{"compound": "monoclinic Cr₃(PO₄)₂", "space_group": "No. 14", "system": "absolute temperature 300 K", "method": "r²SCAN+U", "median free path (heat carriers) [nm]": 38, "median speed (heat carriers) [km/s]": 3.1, "median lifetime (heat carriers) [ps]": 9.1}
{"compound": "pyrite-type FeSe₂", "system": "absolute temperature 300 K", "method": "r²SCAN", "median free path (heat carriers) [nm]": 36, "median speed (heat carriers) [km/s]": 3.0, "median lifetime (heat carriers) [ps]": 12}
{"compound": "tetragonal ZnBeTe₂", "space_group": "No. 115", "system": "absolute temperature 300 K", "method": "r²SCAN+rVV10", "median free path (heat carriers) [nm]": 120, "median speed (heat carriers) [km/s]": 2.1, "median lifetime (heat carriers) [ps]": 46}
{"compound": "orthorhombic Hg₂CdTe₂S", "space_group": "No. 36", "system": "absolute temperature 300 K", "method": "r²SCAN+rVV10", "median free path (heat carriers) [nm]": 5.9, "median speed (heat carriers) [km/s]": 1.2, "median lifetime (heat carriers) [ps]": 3.7}
{"compound": "monoclinic CuSeO₄", "space_group": "No. 15", "system": "absolute temperature 600 K", "method": "r²SCAN", "median free path (heat carriers) [nm]": 13, "median speed (heat carriers) [km/s]": 2.6, "median lifetime (heat carriers) [ps]": 4.5}
{"compound": "Fe2CoGe", "space_group": "F-43m", "system": "at 600 K", "method": "r²SCAN", "median free path (heat carriers) [nm]": 6.5, "median speed (heat carriers) [km/s]": 2.7, "median lifetime (heat carriers) [ps]": 2.2}
{"compound": "hexagonal Gd₃CuGeS₇", "space_group": "No. 173", "system": "absolute temperature 600 K", "method": "r²SCAN", "median free path (heat carriers) [nm]": 26, "median speed (heat carriers) [km/s]": 2.4, "median lifetime (heat carriers) [ps]": 7.5}
{"compound": "tetragonal MgGaAlO₄", "space_group": "No. 91", "system": "absolute temperature 300 K", "method": "r²SCAN", "median free path (heat carriers) [nm]": 170, "median speed (heat carriers) [km/s]": 5.0, "median lifetime (heat carriers) [ps]": 29}
{"compound": "monoclinic La₂ScGaO₆", "space_group": "No. 14", "system": "absolute temperature 300 K", "method": "r²SCAN", "median free path (heat carriers) [nm]": 62, "median speed (heat carriers) [km/s]": 3.2, "median lifetime (heat carriers) [ps]": 18}
{"compound": "tetragonal Cu₂MnGeS₄", "space_group": "No. 121", "system": "absolute temperature 300 K", "method": "r²SCAN", "median free path (heat carriers) [nm]": 120, "median speed (heat carriers) [km/s]": 2.5, "median lifetime (heat carriers) [ps]": 44}
{"compound": "orthorhombic Ba₂InAlTe₅", "space_group": "No. 36", "system": "absolute temperature 300 K", "method": "r²SCAN+rVV10", "median free path (heat carriers) [nm]": 8.0, "median speed (heat carriers) [km/s]": 1.4, "median lifetime (heat carriers) [ps]": 6.2}
{"compound": "tetragonal Zn₃MnSe₄", "space_group": "No. 121", "system": "absolute temperature 300 K", "method": "r²SCAN", "median free path (heat carriers) [nm]": 180, "median speed (heat carriers) [km/s]": 2.3, "median lifetime (heat carriers) [ps]": 64}
{"compound": "V2SiO5", "space_group": "Fddd", "system": "at 300 K", "method": "r²SCAN+U", "median free path (heat carriers) [nm]": 19, "median speed (heat carriers) [km/s]": 4.0, "median lifetime (heat carriers) [ps]": 4.5}
{"compound": "tetragonal Zr₂RuPtBi₂", "space_group": "No. 122", "system": "absolute temperature 600 K", "method": "r²SCAN", "median free path (heat carriers) [nm]": 38, "median speed (heat carriers) [km/s]": 2.1, "median lifetime (heat carriers) [ps]": 16}
{"compound": "monoclinic La₄N₂S₃", "space_group": "No. 12", "system": "absolute temperature 600 K", "method": "r²SCAN+rVV10", "median free path (heat carriers) [nm]": 22, "median speed (heat carriers) [km/s]": 2.3, "median lifetime (heat carriers) [ps]": 8.9}
{"compound": "monoclinic NaYO₂", "space_group": "No. 15", "system": "absolute temperature 300 K", "method": "r²SCAN", "median free path (heat carriers) [nm]": 34, "median speed (heat carriers) [km/s]": 3.6, "median lifetime (heat carriers) [ps]": 9.2}